Zr4RuRh (P4/mmm), neutral Rh vacancy, 24-atom cell by r2SCAN -> mean outward relaxation of the nearest neighbours around the defect -0.021 Å, maximum change in position of a host atom 0.064 Å